ScRu<sub>6</sub>P<sub>4</sub> [P-6m2] by r²SCAN -> CIELAB lightness 78, CIELAB a* 0.00, CIELAB b* (+ yellow, − blue) -1, CIELAB chroma C* 1
CuSbTe [C2/m] by r2SCAN+rVV10 -> CIELAB lightness 74, CIELAB a* -3, CIELAB b* (+ yellow, − blue) -1, CIELAB chroma C* 3
LaZn2AlSi [Imm2] by r²SCAN -> CIELAB lightness 78, CIELAB a* 2, CIELAB b* (+ yellow, − blue) -3, CIELAB chroma C* 3
La8Ge3PTe4 [R-3m] by r2SCAN+rVV10 -> CIELAB lightness 63, CIELAB a* -1, CIELAB b* (+ yellow, − blue) -4, CIELAB chroma C* 4
Y<sub>3</sub>Pd<sub>2</sub>AuIn<sub>3</sub> [P-62m] by r²SCAN -> CIELAB lightness 79, CIELAB a* -3, CIELAB b* (+ yellow, − blue) 6, CIELAB chroma C* 7
LiBaCu<sub>2</sub>P<sub>2</sub> [P-3m1] by r²SCAN -> CIELAB lightness 58, CIELAB a* 4, CIELAB b* (+ yellow, − blue) -2, CIELAB chroma C* 5
Ho [R-3m] by r²SCAN -> CIELAB lightness 78, CIELAB a* 2, CIELAB b* (+ yellow, − blue) 0.00, CIELAB chroma C* 2
NbNiCu [Immm] by r²SCAN -> CIELAB lightness 81, CIELAB a* -3, CIELAB b* (+ yellow, − blue) -5, CIELAB chroma C* 6
Nd<sub>3</sub>Pt<sub>4</sub> [R-3] by r²SCAN -> CIELAB lightness 77, CIELAB a* 2, CIELAB b* (+ yellow, − blue) 3, CIELAB chroma C* 4
TiPd2Au3 [P21/m] by r²SCAN -> CIELAB lightness 83, CIELAB a* -1, CIELAB b* (+ yellow, − blue) 1, CIELAB chroma C* 2
Mg<sub>2</sub>Pd<sub>2</sub>In [Fdd2] by r²SCAN -> CIELAB lightness 87, CIELAB a* -1, CIELAB b* (+ yellow, − blue) 5, CIELAB chroma C* 5
Sr<sub>2</sub>Pd<sub>2</sub>Zn [Immm] by r²SCAN -> CIELAB lightness 75, CIELAB a* -5, CIELAB b* (+ yellow, − blue) 6, CIELAB chroma C* 8
La<sub>3</sub>Ni<sub>3</sub>Sn [P6<sub>3</sub>/m] by r²SCAN -> CIELAB lightness 81, CIELAB a* 0.00, CIELAB b* (+ yellow, − blue) 5, CIELAB chroma C* 5
MoBe<sub>12</sub> [I4/mmm] by r²SCAN -> CIELAB lightness 71, CIELAB a* 12, CIELAB b* (+ yellow, − blue) 0.00, CIELAB chroma C* 12
TiAu4 [Immm] by r²SCAN -> CIELAB lightness 78, CIELAB a* 1, CIELAB b* (+ yellow, − blue) 2, CIELAB chroma C* 2
ScHfRhPt [F-43m] by r²SCAN -> CIELAB lightness 71, CIELAB a* 24, CIELAB b* (+ yellow, − blue) 23, CIELAB chroma C* 34
PdSc<sub>6</sub>S<sub>4</sub> [Cmcm] by r²SCAN -> CIELAB lightness 75, CIELAB a* 2, CIELAB b* (+ yellow, − blue) 20, CIELAB chroma C* 20
Ca<sub>2</sub>RhAs<sub>2</sub> [C2/m] by r²SCAN -> CIELAB lightness 68, CIELAB a* 2, CIELAB b* (+ yellow, − blue) 4, CIELAB chroma C* 4
CrAl5 [R-3c] by r²SCAN -> CIELAB lightness 84, CIELAB a* 0.00, CIELAB b* (+ yellow, − blue) -1, CIELAB chroma C* 1
SrLa2Pd9 [R-3m] by r²SCAN -> CIELAB lightness 78, CIELAB a* 3, CIELAB b* (+ yellow, − blue) 4, CIELAB chroma C* 5
Ti4WIr5 [P4/mmm] by r²SCAN -> CIELAB lightness 80, CIELAB a* -2, CIELAB b* (+ yellow, − blue) -1, CIELAB chroma C* 2
Ag<sub>2</sub>Ga<sub>5</sub> [C2/m] by r²SCAN -> CIELAB lightness 91, CIELAB a* 1, CIELAB b* (+ yellow, − blue) 1, CIELAB chroma C* 1
Tm5Ge3C [P63/mcm] by r²SCAN -> CIELAB lightness 71, CIELAB a* -1, CIELAB b* (+ yellow, − blue) -4, CIELAB chroma C* 5
MnPt6In [Fm-3m] by r²SCAN -> CIELAB lightness 85, CIELAB a* -2, CIELAB b* (+ yellow, − blue) 1, CIELAB chroma C* 3